Calculated properties

PBE0-D3(BJ)//ωB97X-D3(BJ) gives gaseous HNCO (name: isocyanic acid) (remark: not checked against measurements; the ion is at best metastable) an anion vertical detachment energy of 0.96 eV.